Computed values

crystal	case	method	remark	result
hydroxylated α-cristobalite SiO₂(101) (single silanols, 4.9 OH/nm²)	N atom (in C6H18HfN3; bonded to 2 C and Hf; one of 3 alike) of the adsorbed product of the step O-H* + HfCp(NMe2)3 → O-Hf(NMe2)3* + CpH, 0.61 nm⁻² coverage	r²SCAN ΔSCF on r²SCAN+rVV10 geometries	its lab check passed, but had no case like this; the product may have lower forms	BE(N 1s) relative to E_vac of the surface prior to adsorption (single-line experimental calibration) 403.12 eV
reduced-density amorphous InGaZnO₄ (ρ = 5.24 g cm⁻³)	O atom (bonded to 1 In, 1 Ga and 1 Zn; to 2 In, 1 Ga and 1 Zn without the defect; 3.74 Å from the defect) at interstitial H (charge -1; as H on metal; nearest metals In at 1.9 Å, In at 2.1 Å, Ga at 3.1 Å, Ga at 3.1 Å and Zn at 3.4 Å)	r2SCAN	not checked against measurements; a learned potential made the glass; usually not the lowest form at this charge; without the cell's charged background, about 0.2 eV higher per unit of positive charge; with the core hole its sign may differ	initial-state O 1s core-level shift (CLS) from the mean O binding energy in the defect-free film 0.01 eV; initial-state O 1s core-level binding energy shift relative to the same atom in the defect-free structure -0.24 eV
Pca2₁ HfO₂	(011) epitaxial film, in-plane biaxial strain 0%	r²SCAN+rVV10	-	average effective coordination number of Hf 6.8; mean bond distance of Hf to its bonded neighbours 2.132 Å; average effective coordination number of O 3.4; mean bond distance of O to its bonded neighbours 2.131 Å